DFT results

We ran HSE06 on VRuP (space group F-43m) and found that its computed band gap is 1.14 eV. When Ti2Ge2N5 (space group P-3m1) is calculated with r2SCAN, the computed band gap is 0.00 eV. When Ca6Pd3RhO12 (space group P-1) is calculated with r2SCAN, the computed band gap is 0.36 eV. When Na3Li8Er3O10 (space group C2/c) is calculated with HSE06 (remark: 4f levels left out), the computed band gap is 6.41 eV. When NaCl-type radium sulfide is calculated with HSE06, the computed band gap is 3.34 eV. We ran HSE06 on Li2HgSiTe4 (space group I-42m) and found that its computed band gap is 1.62 eV. We ran HSE06+D3 on ZnAl2Se3 (space group P3m1) and found that its computed band gap is 1.95 eV. Measurements on YGe2 (I41/amd) find a band gap of 0 eV (Cc (tetragonal), a metal, no gap). We ran r2SCAN on YGe2 (space group I41/amd) and found that its computed band gap is 0.00 eV. When HgGa2Si6Se2 (space group R-3m) is calculated with r2SCAN+rVV10, the computed band gap is 1.05 eV. When Zr6Ta2O17 (space group Ima2) is calculated with HSE06, the computed band gap is 4.30 eV. Experimentally, Pb3O4 (P42/mbc) has a band gap of 2.14 eV (red lead). We ran HSE06 on red lead (Pb3O4) and found that its computed band gap is 2.08 eV. When Mn2Ti3SnO12 (space group Cmm2) is calculated with r2SCANh, the computed band gap is 2.13 eV. We ran HSE06 on orthorhombic perovskite barium hafnium sulfide and found that its computed band gap is 2.03 eV. When NbVO5 (space group Cm) is calculated with DD-r2SCANH with spin-orbit coupling, the computed band gap is 3.72 eV. When Ti4Be2C5 (space group P-3m1) is calculated with r2SCAN, the computed band gap is 0.00 eV. When CeMgSbN (space group P4/nmm) is calculated with r2SCAN, the computed band gap is 0.33 eV.